Simulation summary

* CaCuSn (P31m), neutral Ca vacancy, 27-atom cell, from the pure elements: r²SCAN+SOC (remark: doubtful: it includes the strain energy of another functional's geometry) formation enthalpy 2.51 eV
* tetragonal Ca2Pd4Ga3Sb (P-4m2, No. 115), neutral Ca antisite on the Pd site (site 1 of 3), 30-atom supercell, referenced to the pure elements: PET-OMAD-S (machine-learned potential) formation enthalpy 1.84 eV
* W2Mo3S9Se, neutral Se antisite on the S site (site 1 of 9) in a sheet, 30-atom supercell, referenced to the pure elements: optPBE-vdW (remark: doubtful: it includes the strain energy of another functional's geometry) formation enthalpy 0.62 eV
* WMo3Se2Te6 (Cm), neutral Mo-on-Te antisite (site 5 of 6), 24-atom cell, from the pure elements: LDA (remark: doubtful: it includes the strain energy of another functional's geometry) formation enthalpy 4.20 eV
* orthorhombic Pd5Sn (Cmmm, No. 65), neutral Sn antisite on the Pd site (site 1 of 3), Pd-rich limit, 36-atom supercell: HSE06 (remark: doubtful: it includes the strain energy of another functional's geometry) formation enthalpy 2.32 eV
* W2SnS4Se2, neutral W vacancy (next to 3 S and 3 Se) in a sheet, 27-atom cell, from the pure elements: PET-OMAD-S (machine-learned potential) formation enthalpy 4.74 eV
* tetragonal HfNi2ZnAl4 (I4/mmm, No. 139), neutral Hf antisite on the Zn site, 32-atom supercell, referenced to the pure elements: r²SCAN formation enthalpy 0.44 eV
* monoclinic Cu4In3AlO8 (C2/m, No. 12), neutral interstitial O, 32-atom supercell, referenced to the pure elements: MACE-MPA-0+D3(BJ) (machine-learned potential) formation enthalpy -0.72 eV
* cubic NbFeCo4 (F-43m, No. 216), neutral Nb vacancy, 24-atom supercell, referenced to the pure elements: N12 formation enthalpy 4.35 eV
* cubic Ti3In (Fm-3m, No. 225), neutral In antisite on the Ti site (next to 4 In and 4 Ti), Ti-rich limit, 32-atom supercell: BEEF-vdW (remark: doubtful: it includes the strain energy of another functional's geometry) formation enthalpy 0.64 eV
* cubic AgIn2 (Fm-3m, No. 225), neutral interstitial N, In-rich limit, 24-atom supercell: LDA (remark: doubtful: it includes the strain energy of another functional's geometry) formation enthalpy 1.93 eV
* orthorhombic Ti3TaGe2Si6 (C222, No. 21), neutral Ta antisite on the Ti site (next to 4 Ge and 6 Si), 48-atom supercell, referenced to the pure elements: LDA (remark: doubtful: it includes the strain energy of another functional's geometry) formation enthalpy 0.42 eV
* trigonal WMo5N3 (P3m1, No. 156), neutral W vacancy, 36-atom supercell, referenced to the pure elements: OFR2 (remark: doubtful: it includes the strain energy of another functional's geometry) formation enthalpy 1.85 eV
* tetragonal Zn4SSeTe2 (I-4, No. 82), neutral S antisite on the Se site, 32-atom supercell, referenced to the pure elements: HSE06 (remark: doubtful: it includes the strain energy of another functional's geometry) formation enthalpy -0.08 eV
* tetragonal Ga2AlBAs4 (P-42m, No. 111), neutral B antisite on the As site, 64-atom supercell, referenced to the pure elements: r²SCAN formation enthalpy 2.79 eV
* HfZr4Nb2N7 (Cm), neutral Zr vacancy (site 4 of 4), 42-atom cell, from the pure elements: mBEEF (remark: doubtful: it includes the strain energy of another functional's geometry) formation enthalpy 2.20 eV
* BaZn2Si2 (I4/mmm), neutral O interstitial, 25-atom cell, from the pure elements: r²SCAN formation enthalpy -2.58 eV
* Ta3Mo (I4/mmm), neutral Ta vacancy (site 2 of 3), 32-atom cell, Mo-rich: TM (remark: doubtful: it includes the strain energy of another functional's geometry) formation enthalpy 4.08 eV
* hexagonal Ca2Mg2CuP3 (P63/mmc, No. 194), neutral P vacancy (7-fold site), 48-atom supercell, referenced to the pure elements: PBEsol formation enthalpy 3.44 eV
* Rh2In5 (C2/m), neutral In vacancy (12-fold site), 28-atom cell, Rh-rich: PET-OMat-S (machine-learned potential) formation enthalpy 0.63 eV
* tetragonal PuNTe (P4/nmm, No. 129), neutral Pu vacancy, 24-atom supercell, referenced to the pure elements: r²SCAN+D3(BJ) formation enthalpy 8.59 eV
* tetragonal SrYGa (P4/nmm, No. 129), neutral Sr vacancy, 24-atom supercell, referenced to the pure elements: HSE06 (remark: doubtful: it includes the strain energy of another functional's geometry) formation enthalpy 2.52 eV
* triclinic Sn3PtS4Se4 (P1, No. 1), neutral Se vacancy (site 1 of 4), 24-atom supercell, referenced to the pure elements: HSE06+D3(BJ) (remark: doubtful: it includes the strain energy of another functional's geometry) formation enthalpy 1.84 eV
* tetragonal Hf2CuAs4 (P-4m2, No. 115), neutral As antisite on the Cu site, 28-atom supercell, referenced to the pure elements: optPBE-vdW (remark: doubtful: it includes the strain energy of another functional's geometry) formation enthalpy 2.60 eV